DFT results

r2SCAN+rVV10 predicts that a 6-atom Nb cluster on monolayer MoTe2 (lowest flat-lying form) (remark: the flat form isn't level) has a shortest Nb-Nb distance in the cluster of 2.19 Å, a shortest interatomic distance to Te in the surface of 2.70 Å, a Bader charge transfer from the cluster to the support (positive when the cluster loses electrons) of 1.37 e, a cluster net spin magnetic moment from Hirshfeld analysis of 1.0 Bohr magnetons and a cluster–support adhesion energy, E_adh (gas-phase cluster fixed in the adsorbed geometry as reference, positive for binding) of 5.37 eV.
r2SCAN+rVV10 gives a 5-atom Nb cluster on monolayer MoSe2 (lowest flat-lying form) (remark: the flat form isn't level) a shortest Nb-Nb distance in the cluster of 2.29 Å, a shortest interatomic distance to Se in the surface of 2.51 Å, a Bader charge transfer from the cluster to the support (positive when the cluster loses electrons) of 2.02 e, a cluster net spin magnetic moment from Hirshfeld analysis of 1.0 Bohr magnetons and a cluster–support adhesion energy, E_adh (gas-phase cluster fixed in the adsorbed geometry as reference, positive for binding) of 5.32 eV.
r2SCAN+rVV10 gives the clean TiC(100) surface with an adsorbed Nb_4 cluster (most stable 3D or vertical isomer) (remark: the heaped form may be barely stable, or a saddle) a shortest Nb-Nb distance in the cluster of 2.37 Å, a shortest interatomic distance to C in the surface of 2.06 Å, a Bader charge transfer from the cluster to the support (positive when the cluster loses electrons) of 1.82 e, a cluster net spin magnetic moment from Hirshfeld analysis of 0.9 Bohr magnetons and a cluster–support adhesion energy, E_adh (gas-phase cluster fixed in the adsorbed geometry as reference, positive for binding) of 8.55 eV.
r2SCAN+rVV10 predicts that a 2-atom Nb cluster on bare MgO(100) (lowest flat-lying form) has a shortest Nb-Nb distance in the cluster of 2.13 Å, a shortest interatomic distance to O in the surface of 2.23 Å, a Bader charge transfer from the cluster to the support (positive when the cluster loses electrons) of -0.05 e, a cluster net spin magnetic moment from Hirshfeld analysis of 0.0 Bohr magnetons and a cluster–support adhesion energy, E_adh (gas-phase cluster fixed in the adsorbed geometry as reference, positive for binding) of 2.84 eV.
r2SCAN+rVV10 gives Nb cluster with 4 atoms on Mo(110) (most stable 3D or vertical isomer) a shortest Nb-Nb distance in the cluster of 2.41 Å, a shortest interatomic distance to Mo in the surface of 2.62 Å, a Bader charge transfer from the cluster to the support (positive when the cluster loses electrons) of 0.85 e, a cluster net spin magnetic moment from Hirshfeld analysis of 0.0 Bohr magnetons and a cluster–support adhesion energy, E_adh (gas-phase cluster fixed in the adsorbed geometry as reference, positive for binding) of 13.15 eV.